Computed values

trigonal V6CN2 (P312) by HSE12 → calculated E_gap 0.00 eV
HgZn4Se2Te3 (R3m), +1.2% uniaxial strain along [11-20] by r2SCAN (remark: without LO-TO splitting) → highest Γ-point phonon frequency 218 cm⁻¹
HfV2Rh9 (P-3m1), -0.8% biaxial strain in the (0001) plane by PBEsol → density of states within about 0.4 eV of the Fermi energy 0.702 states/eV per atom, strain energy E_s 3.451 meV/atom, average in-plane stress (σ_xx + σ_yy)/2 (tensile > 0) -5.107 GPa
trigonal RbKZn2As2 (P-3m1) by r2SCAN → electron band mass 0.08 m_e
Cr3Si-type Nb3Sb, (110)-plane biaxial strain: +2.4% by PET-MAD-S 1.6 (machine-learned potential) → strain energy E_s 18.27 meV/atom, average in-plane stress (σ_xx + σ_yy)/2 (tensile > 0) 6.345 GPa
monoclinic Mg2Cd2Zn2Te5S (C2) by PBEsol → K_0 45 GPa
Ag3VS2Se2 (Cmm2) by r2SCAN+D3(BJ) → min. optical phonon freq. at Γ (imag. as negative) 30.18 cm⁻¹
cubic Mg2ScPd (F-43m) by HSE06 → K_0 71 GPa
tetragonal Ta5MoSi2 (P-4m2) by r2SCAN (remark: doubtful) → bulk resistivity at room temperature 144.6 uOhm cm
tetragonal SrAgIn2Ge (I4mm) by r2SCAN → bulk resistivity at room temperature 16.6 uOhm cm
trigonal Y3PdAg2 (P-3m1), fixed Y3PdZn2 cell by PET-OMAD-S (machine-learned potential) (remark: without LO-TO splitting) → highest Γ-point phonon frequency 166 cm⁻¹
trigonal BaTiWO6 (P312) by HSE06 → atomic volume 14.8 Å^3/atom
tetragonal Nb3HfCN3 (P4mm) by PBEsol → min. optical phonon freq. at Γ (imag. as negative) 95.59 cm⁻¹
cubic Y3ScPt4Sb4 (P-43m) by LDA → v_t (polycrystal) 2.395 km s⁻¹, Debye characteristic temperature from elastic data 284.0 K
monoclinic Fe2CoPt3 (P2/m) by r2SCAN → atomic volume 13.8 Å^3/atom
CaHgCl2 (R-3m), +2.25% shear strain between [0001] and [11-20] by PBEsol → min. optical phonon freq. at Γ (imag. as negative) 12.16 cm⁻¹, average high-frequency dielectric constant 3.321, zero-frequency electronic refractive index (directional average) 1.822